Task: estimate the PBEsol result for epsilon-triiron nitride (+1% biaxial strain in the (11-20) plane).
Answer: perpendicular strain ε$_{⊥}$ along the (11$\bar{2}$0) normal -0.934 %